{"formula": "Zr3TiSe8", "sg": "Pmm2", "case": "sheet, 2 layers", "xc": "r2SCAN+D3(BJ)", "remark": "doubtful", "ionization energy [eV]": 6.11}
{"formula": "trigonal GaAlSb₂", "sg": "P3m1", "case": "neutral aluminum on the gallium site (Al(Ga)), 36-atom cell, chemical potentials of the pure elements", "xc": "PET-MAD-S 1.6 (machine-learned potential)", "E_f [eV]": -0.06}